1. fcc Cu Σ11 (113)[1-10] symmetric tilt grain boundary containing Pd solute, 1 solute atom per 0.85 nm²: RPBE (remark: only its sign in r2SCAN was checked against measurements) solute-induced change in the work of separation per solute atom in the Rice-Wang model, solute staying where cleavage leaves it (negative = embrittling) 0.07 eV
2. SiO2, recoiling O atom, α-quartz structure, bonded to 2 Si, 180-atom cell at 0 K, kicked about 3° off [000-1], 45° from pointing at a bonded neighbour, on a line that passes 1.2 Å from the Si atom 1.1 Å ahead, one trajectory after a recoil of 20.6 eV: r2SCAN molecular dynamics potential energy increase ΔU with respect to the ideal lattice after 28.74 fs 14.09 eV, potential energy increase ΔU with respect to the ideal lattice after 43.43 fs 15.76 eV, potential energy increase ΔU with respect to the ideal lattice after 61.92 fs 16.54 eV, potential energy increase ΔU with respect to the ideal lattice after 95.67 fs 13.96 eV, potential energy increase ΔU with respect to the ideal lattice after 140.51 fs 14.35 eV, potential energy increase ΔU with respect to the ideal lattice after 207.79 fs 13.23 eV